Calculated properties

Crystal, Space group, System, Method, Remark, Result
sinoite (disilicon dinitride oxide), -, "interstitial Hf diffusion, path: the lowest for long-range travel along one line, charge +2", HSE06 hybrid DFT, the supercell may bias an open shell's anisotropy; not checked against measurements, "rate of change of the diffusion barrier with equibiaxial tensile strain in the (001) plane -115 meV/%; dE_m/dε (uniaxial stress ∥ [100], tensile ε > 0) -22 meV/%"
aqueous-phase deprotonation step [B(C6H5O2)(OH)2] → [B(C6H4O2)(OH)2]⁻ + H⁺, -, "ligand, in any protonation state: catecholate", DLPNO-CCSD(T)/CBS//B3LYP-D4 plus ωB97M-V/SMD solvation with no outer waters and a literature proton hydration energy, the same calculation in ωB97M-V/SMD missed its lab check; the method's mean absolute error on like measurements is 4.4 log units, negative base-10 logarithm of the acid dissociation constant at 25 °C 3.4
F-43m GaSb host with aluminum incorporated at 3.12% of the gallium lattice positions (5.5×10²⁰ cm⁻³), -, "periodic array of neutral dopants, at the undoped r2SCAN+rVV10 lattice, no spin-orbit coupling", r2SCAN meta-GGA, not checked against measurements, "energy of the L valley above the CBM (undoped) 0.194 eV; Δ(EL − Ec) of the L conduction valley on doping -0.023 eV; Ec(0.81 ΓX) − E_CBM in the undoped host 0.557 eV; shift in CB valley position relative to EC after doping, at 0.81 of the distance from the zone center to X -0.038 eV"
AlN(10-10) with one NH2 on each surface Al atom and one H on each surface N atom, -, "In atom (bonded to 3 C, and to N of the surface) of intact adsorbed InMe3, coverage 1.08 per nm²", PBEsol ΔSCF on r2SCAN+rVV10 geometries, not checked against measurements, indium 3d5/2 core-electron binding energy relative to that of In bonded to 3 C in an isolated In(CH₃)₃ molecule -2.68 eV
reaction Ru(PhEt)(chd)* + O* → Ru(chd)* + cyclo[C(CH2CH3)CH(O)CHCHCHCH]* on Ru(10-11), -, "PhEt: ethylbenzene, chd: 1,3-cyclohexadiene", r2SCAN+rVV10//rev-vdW-DF2, "the same calculation in rev-vdW-DF2 missed its lab check; an adsorbed state has a lower form, perhaps behind a barrier; a lower path, on which other bonds change too, may exist; only an estimate, as no saddle converged", activation barrier with respect to the separately adsorbed reactants 1.55 eV
amorphous In-Zn-O with In:Zn = 1:2, -, "Zn atom (neighbours O at 1.98, 1.99, 1.99 and 2.08 Å; H at 1.83 Å; nearest metal Zn at 2.91 Å; 1.83 Å from the defect) at interstitial H (charge -1; as H on metal; nearest metals Zn at 1.8 Å, In at 1.9 Å, In at 2.3 Å, Zn at 2.8 Å and Zn at 3.2 Å)", r2SCAN meta-GGA, such values missed their lab check; a learned potential made the glass; usually not the lowest form at this charge; includes a lasting rearrangement of the glass, C_Q (e²qQ/h) of ⁶⁷Zn -13.1 MHz; electric-field-gradient (EFG) asymmetry η 0.67
5-atom magnesium nucleus on α-cristobalite SiO2(101) bearing 4.9 single (non-geminal) silanols per nm², -, unreacted with the surface, r2SCAN+rVV10, this method missed its lab check; may include a change of the surface itself, heaped or upright minus flat-lying energy difference -0.84 eV
cubic Sc2O3, Ia-3, "vacancy of Sc, on the Sc site with 6 O neighbours at a mean 2.12 Å, net spin 0 μB at charge +1 and 1 μB at charge 0", DD-r2SCAN, the spin is unsure; may be a broken-symmetry spin state; such values missed their lab check, "vertical emission energy for radiative electron capture at charge state +1 3.85 eV; vertical optical ionization energy, electron to the conduction band, initial charge state 0 6.37 eV; vertical luminescence energy for valence-band hole capture, initial defect charge 0 0.34 eV; vertical photoionization energy for hole emission from charge state +1 2.86 eV"
ditantalum silicide, "I4/mcm, No. 140", "suspended (110)-oriented film, 0.73 nm in thickness,, 7 atomic layers, both faces Ta-terminated and cut 0.75 Å above the next Si layer", r2SCAN meta-GGA, this method missed its lab check on elements' work functions, electron work function 4.04 eV
ferroelectric orthorhombic hafnium(IV) oxide, -, "La(Hf)-C(O) associate, in its lowest form at each charge", HSE06 hybrid DFT, the supercell may bias an open shell's anisotropy; not checked against measurements, "change in defect formation energy at -1.5% volumetric strain under hydrostatic deformation, charge state 0 359 meV; change in defect formation energy at +1.5% volumetric strain under hydrostatic deformation, charge state 0 -349 meV; E_form(ε_biax = -2%) − E_form(ε_biax = 0), (001) plane, q = 0 504 meV; formation energy relative to the unstrained crystal at -1% strain under [100] uniaxial stress, defect charge 0 138 meV"
Si(110)–SiO2 interface, -, O atom (bonded to 3 Si at 1.75 to 1.81 Å; 2.5 Å from the defect's centre; 0.4 Å into the Si from the interface) at interstitial H (charge +1; 0.1 Å into the amorphous SiO2 from the interface) in a stack, HSE06 ΔSCF, atoms' shifts narrowly missed their lab check; one small model of the interface, O 1s core-level shift (CLS) referenced to the same atom in the defect-free cell 2.27 eV
N_O-F complex near the a-SiO2/a-InGaZnO4 interface, -, 1.3 Å into the amorphous InGaZnO4 from interface 1, HSE06 hybrid DFT, one site in one model; includes a wider rearrangement of the stack; an unsure charge correction; its depth differs with its charge; not checked against measurements, "binding energy of F relative to a free F atom (positive if bound), charge state +6 before and after binding 5.35 eV; binding energy of F relative to a free F atom (positive if bound), charge state +4 before and after binding 4.79 eV; binding energy of F relative to a free F atom (positive if bound), charge state +3 before and after binding 4.06 eV; binding energy of F relative to a free F atom (positive if bound), charge state +2 before and after binding 4.40 eV; binding energy of F relative to a free F atom (positive if bound), charge state +1 before and after binding 4.60 eV; binding energy of F relative to a free F atom (positive if bound), Fermi level at the VBM of amorphous InGaZnO4 3.42 eV"
gold, "Fm-3m, No. 225", "point defect B(i), most stable site, B next to 6 Au, B taken from B2H6 with release of H2", r2SCAN meta-GGA, this method missed its lab check on heats of solution, solution energy E_sol excluding zero-point energy 2.03 eV; solution energy E_sol including zero-point energy 1.68 eV
P21/c monoclinic ZrO2 with cation-site Al (6.25%) and anion-site H (3.12%), -, "stress-free, one quasi-random Zr30Al2O62H2 cell", HSE06 on r2SCAN+rVV10 geometries, not checked against measurements, relative energy with respect to the ferroelectric Pca2_1 phase -52.8 meV per formula unit
Nb(CH3)3Cl2 on NbSi2(10-12) with Si termination and an H precoverage of 9.8 per nm², -, 1.53 nm² cell, rev-vdW-DF2, "the layer rearranges into a higher form than its reference, and a lower one may exist", q_Bader(ads) -1.16 e; adsorption-induced work function change 0.19 eV; largest harmonic frequency of the adsorbed species 3035 1/cm
F on N's site with added H near the interface of Al2O3 on GaN(0001), -, "6.2 Å into the GaN from interface 1, the Ga face, (0001), of GaN against Al2O3", HSE06 hybrid DFT, one site in one model, net spin moment of the cell at charge +3 0.00 Bohr magnetons